DFT results

cubic NiAgTe (F-43m), on the lattice of NiCuTe by DFT-PBEsol => calculated band gap 0.00 eV
tetragonal ordered W<sub>0.5</sub>Mo<sub>2.5</sub>Al (P-4m2) by SevenNet-0 (machine-learned potential) => V/N 15.4 Å3/atom
hexagonal Li<sub>5</sub>Pd (P-62m), on the lattice of Mg5Pd by DFT-PBEsol => electronic density of states near the Fermi level (within about 0.2 eV) 0.361 states/eV per atom
rhombohedral La<sub>4</sub>Mg<sub>3</sub>Ga (R-3m), -1.5% uniaxial strain along [1-100] by MACE-MPA-0 (machine-learned potential) => lowest Γ-point phonon frequency excluding acoustic modes (imaginary reported as negative) 58.57 cm⁻¹
tetragonal Zr<sub>2</sub>Zn (I4/mmm) by optB88-vdW => electronic density of states near the Fermi level (within about 0.2 eV) 1.128 states/eV per atom, average electron speed at the Fermi level 3.295 10⁵ m/s
monoclinic ordered Ga<sub>0.5</sub>Al<sub>0.5</sub>P<sub>0.75</sub>Sb<sub>0.25</sub> (C2) by SG4 => B<sub>0</sub> 77 GPa
monoclinic Pd<sub>3</sub>PtGe<sub>4</sub> (Pm) by GAM (remark: doubtful: it includes the strain energy of another functional's geometry) => ΔH<sub>f</sub> -0.31 eV per atom
rhombohedral Y<sub>2</sub>Pt<sub>3</sub>Si (R-3m) by PET-OMat-S (machine-learned potential) => c<sub>44</sub> 42.94 GPa, Poisson's ratio from the Hill-averaged bulk and shear moduli 0.304, longitudinal sound speed in the polycrystalline material 4.404 km s⁻¹, transverse acoustic velocity v<sub>T</sub> in polycrystalline form 2.336 km s⁻¹, Debye temperature derived from elastic moduli 295.0 K
hexagonal close-packed Ru, +1% uniaxial strain along [1-100] by DFT-r2SCAN (remark: without LO-TO splitting) => highest Γ-point phonon frequency 259 cm⁻¹
trigonal BaV<sub>2</sub>PdO<sub>8</sub> (P-3), -2% biaxial strain in the (11-20) plane by vdW-DF2 => V/N 14.9 Å3/atom
rhombohedral CaScSeS (R3m) by PET-MAD-S 1.6 (machine-learned potential) => isotropic shear modulus μ (Hill approximation) 45.30 GPa, aggregate Young's modulus Y (VRH) 112.6 GPa, c<sub>11</sub> 128.7 GPa, c<sub>12</sub> 35.60 GPa, c<sub>13</sub> 52.57 GPa, c<sub>33</sub> 117.0 GPa
rhombohedral RbTlPb<sub>2</sub>Cl<sub>6</sub> (R3) by DFT-PBEsol => ΔH<sub>f</sub> -1.32 eV per atom
L12 ZnPt<sub>3</sub>, on the lattice of MnPt3 by DFT-PBEsol (remark: without LO-TO splitting) => highest Γ-point phonon frequency 200 cm⁻¹
monoclinic BaSrLaTaO<sub>6</sub> (Cm) by DD-PBE0 => calculated band gap 5.83 eV
PdAuPtSn2 (P3m1) by DFT-r2SCAN => V/N 19.6 Å3/atom
rhombohedral CoZrF<sub>6</sub> (R-3), at 3 GPa by DFT-PBEsol (remark: doubtful: two programs disagree under PBEsol) => calculated band gap 0.36 eV